non-crystalline Al2O3 layer over a non-crystalline SiO2 underlayer, Si atom (bonded to 4 O at 1.59 to 1.68 Å; 0.2 Å into the amorphous Al2O3 from the interface) in a stack by HSE (remark: one small model of the interface) => net charge on Si from ground-state IAO population analysis 1.76 e
methylated amorphous SiO2 (a model of SiOCH), with 2.8 Si-CH3 and 1.4 OH per nm², carrying the product of O-H* + Ru(tmm)(CO)3 → O-Ru(CO)3(tmm·H)*, H2 adsorbed, 1.45 nm² cell by r2SCAN+rVV10 (remark: not checked against measurements; one patch of a glass that a learned potential made; the precursor's own reaction is doubtful; the slab may have a lower form) => E_ads of the molecule (negative = bound) -0.06 eV
an isolated pair of neutral Cl and Kr atoms, lowest electronic state found, head-on collision, by centre-of-mass energy by scalar-relativistic ωB97M-V (remark: not checked against measurements) => classical turning point at 1000 eV 0.531 Å, classical turning point at 3000 eV 0.3546 Å
Si30C10O55H30 model of organosilicate glass (SiCOH) with a methyl-to-silicon ratio of 1:3, reaction Si-O + H2 → Si-H + H-O of one molecule with one Si-O bond, at one 1.6 Å bond picked as typical, with the attacked Si bonded to 4 O, and the leaving O to 2 Si at an angle of 164° to the bond by rev-vdW-DF2 on r2SCAN+rVV10 geometries (remark: not checked against measurements; the glass is a bond-switching model) => relative energy ΔE of the reactant complex (free gas + empty glass = 0) -0.04 eV
SiH3N(CH3)2(ads) on the mixed Mo–Si termination of tetragonal MoSi2(110) by rev-vdW-DF2 (remark: some starts fell apart, so it may be short-lived) => smallest bond length between N of the adsorbate and Si of the surface 2.03 Å, smallest bond length between Si of the adsorbate and Mo of the surface 2.49 Å, shortest adsorbate-surface Si-Si bond length 2.80 Å, smallest bond length between H of the adsorbate and Mo of the surface 1.77 Å, C-N bond length of the adsorbed species 1.48 Å, N-Si bond length of the adsorbed species 1.90 Å
a-Al2O3 with an OH site density of 7.2 sites/nm², reaction O-[C4H12NSi]* + MoCp2H2 → O-MoH(C5H5)2* + [C4H12NSi]H (MoCp2H2 = bis(cyclopentadienyl)dihydridomolybdenum) at a full inhibitor layer of bis(dimethylamino)dimethylsilane (bound by SiMe2(NMe2)2 + H* → SiC4H12N* + C2H7N; 1.8 per nm²), less one molecule per cell,, 1.11 nm² cell, gas at 10 Pa by transition-state theory on rev-vdW-DF2//r2SCAN+rVV10 (remark: not checked against measurements; from a constrained structure, not a true saddle; one patch of a glass that a learned potential made; the slab has a lower form; with estimated vibrations) => log10 of the rate constant from the adsorbed state in s⁻¹ at 250 °C -17.9
InGaZnO4 (amorphous), Ga atom (bonded to 4 O at 1.84 to 1.90 Å) (the lower in coupling of 2 such), defect-free, quenched sample 3 by LAK on r2SCAN geometries (remark: such values missed their lab check; a learned potential made the glass; the sign means little, as η is near 1) => ⁷¹Ga quadrupole coupling C_Q (eQV_zz/h) 6.2 MHz
H-terminated Si0.5Ge0.5(100)-(2×1) surface with one H per dimer atom, etch step (*Si)2(*SiH)GeH + HF(g) → (*Si)2GeHF + *SiH2 (HF breaking the Ge-Si dimer bond), at a site where one Ge atom starts bonded to H at 1.54, Si at 2.40, Si at 2.41, Si at 2.44 Å, 1.22 nm² cell by rev-vdW-DF2//r2SCAN+rVV10 (remark: not checked against measurements; one random arrangement of the alloy) => adsorption energy E_ads prior to reaction, with negative values for exothermic adsorption -0.13 eV, energy change from the separated reactants to the product -0.36 eV
a-Ga-Zn-O (Ga:Zn = 5:1) containing an O_i defect, at a site where it rests at charge 0 as a peroxide ion, with O bonded to Ga at 1.84 Å, and O bonded to Ga at 1.87 Å, Ga at 1.93 Å by r²SCAN (remark: a learned potential made the glass; not checked against measurements, and a related check on crystals missed; a single hole may be bound too weakly; one site in one model; a lower form of another sort isn't counted) => effective correlation energy U -0.39 eV
amorphous mixed oxide of indium, gallium and zinc in the atomic proportions 10:1:1, O atom (bonded to 3 In; 3.80 Å from the defect) at an O vacancy (charge 0; the missing O was bonded to 4 In; nearest metals In at 1.9 Å, In at 2.1 Å, In at 2.3 Å, In at 2.3 Å and In at 3.4 Å) by r²SCAN (remark: such values missed their lab check; a learned potential made the glass) => ¹⁷O C_Q 3.96 MHz, quadrupole asymmetry parameter η 0.22
ZrSi2 (Cmcm), Zr on Si's site paired with one Si vacancy by r²SCAN (remark: not checked against measurements; a lower path may exist) => pressure derivative of the migration enthalpy, ∂Hm/∂p, for hops along b 1.4 Å³, harmonic transition state theory (hTST) attempt frequency for jumps along b 9.9 THz, absolute value of the imaginary vibrational frequency of the transition state for the hop along b 1.9 THz
an intermediate of the gas-phase ligand exchange Rh(acac)(cod) + AlH3 → RhH(cod) + AlH2(acac), singlet, with both the old and the new bonds; acac: acetylacetonate, cod: 1,5-cyclooctadiene by r2SCAN-D4//ωB97X-D3(BJ) (remark: not checked against measurements) => H − H(separated reactants) at 298 K -148.8 kJ/mol
Si(OH)3-AsH2 dissolved in water, before any attack on the bond shown by the dash by ωB97M-V/SMD//B3LYP-D4 => Wiberg index of the scissile Si–As bond to the leaving group 0.91, intrinsic atomic orbital (IAO) charge on the Si center 1.63 e, charge of the departing As atom in the intrinsic atomic orbital basis -0.13 e, ε_HOMO -9.223 eV, LUMO energy (may be a diffuse state) 0.701 eV
T-phase (P42/nmc) Hf0.5Zr0.5O2 (101) film with 5 layers of metal ions and vacuum on both sides, indexed on a 3.6 × 3.6 × 5.2 Å cell, Hf and Zr in alternate planes, with 1 × (O added as a peroxide) on each face per 45 Å² cell by one-shot HSE06 on r2SCAN+rVV10 orbitals and geometries (remark: not checked against measurements) => γ_surf (mean of both faces, relative to the crystal and free O2 at 0 K) 1.18 J m-2, relative energy (references: bulk monoclinic P21/c and free O2, 0 K) 458.9 meV per cation, polymorph energy of the bulk from which the slab was cut, measured from the monoclinic (P21/c) bulk 125.9 meV per cation, energy of the peroxide-bearing film minus that of the bare film and the O2 consumed, per added O 0.010 eV, ionisation energy minus that of the adsorbate-free film (taken from the bulk valence band edge, mean of both sides) 0.61 eV
gaseous NsBu2⁺, rearranged, cation of: di-sec-butylaminyl radical by ωB97M-V//ωB97X-D3(BJ) => spin multiplicity of the ground state 1
clean Si(001)-2×1, calculated in a cell of four dimers, reaction PH3(g) → PH2* + H* (dissociative adsorption) at the two atoms of one dimer (bare Si and bare Si), 1.18 nm² cell by rev-vdW-DF2//r2SCAN+rVV10 (remark: r2SCAN+rVV10 missed its lab check on barriers) => transition-state energy relative to the adsorbed state 0.69 eV, apparent activation energy (TS relative to the separated reactants) -0.45 eV, Ea,rev 1.71 eV